Computed values

Yb₂CeBaO₅ in Cmc2₁ by r2SCAN+U => theoretical density 8.07 g/cc, energy relative to the most stable decomposition products -17 meV atom⁻¹, electronic DOS g(EF) 1.05 per eV per atom
Ni₄MgCaH₄ in Pmn2₁ by r2SCAN => theoretical density 5.21 g/cc, energy relative to the most stable decomposition products 98 meV atom⁻¹, cohesive energy 3.41 eV atom⁻¹, electronic DOS g(EF) 0.33 per eV per atom
Fe2(NH3)2Se3 in R32 by r2SCAN => theoretical density 2.90 g/cc, cohesive energy 3.47 eV atom⁻¹
SnPtIrYSi in P4/nmm by r2SCAN => theoretical density 11.07 g/cc, cohesive energy 6.04 eV atom⁻¹, electronic DOS g(EF) 0.33 per eV per atom